Computed values

diffusion of the Si self-interstitial in bulk Pnma NiSi by rev-vdW-DF2 (remark: the same calculation in r2SCAN missed its lab check; the defect's lowest form includes an antisite, and might come apart) => migration activation energy 1.15 eV
amorphous SiO<sub>2</sub> surface with a coverage of 4.1 OH/nm², etch step (*O)SiF3 + PF5(g) → *OPF4 + SiF4(g) (PF5 breaking the last Si-O back bond; once the site has reacted with 2 HF), Si site with initial Si-F bond lengths of 1.56, 1.57 and 1.57 Å and Si-O of 1.60 Å, cleavage of the 1.60 Å bond, 1.45 nm² surface cell by RPBE//r2SCAN+rVV10 (remark: not checked against measurements; a better way to the gas may need less; one patch of a glass that a learned potential made; one site of one small amorphous model; the surface is metastable, as it has a lower form) => energy required to desorb the volatile reaction product -0.58 eV
aqueous hydrolysis of the silicon model compound Si(OH)<sub>3</sub>-SiH<sub>3</sub> at the Si-Si bond, no further explicit waters, etchant at 1 mol/L, direct path with no adduct by ωB97M-V/SMD//B3LYP-D4 (remark: this method missed its lab check) => free energy of the pre-reaction complex with respect to the isolated reactants at 25 °C 7.5 kJ mol⁻¹, Gibbs energy of the transition state relative to the separated reactants (Si-O forms, Si-Si breaks and H transfer, 25 °C) 146.6 kJ/mol, Gibbs free energy change from the separated reactants to the product complex at 25 °C -102.1 kJ mol⁻¹
ZnInGaO4 (R3m), B on Zn's site, ordered model, charge +1 by PBEsol (remark: its small supercell probably lowers the symmetry) => on-site spring constant k<sub>min</sub> of boron in the most compliant direction 18.7 eV/Å², intermediate principal value of the onsite force-constant tensor Φ<sub>ii</sub> of the boron atom 18.7 eV/Å², on-site spring constant k<sub>max</sub> of boron in the direction of greatest stiffness 20.2 eV/Å²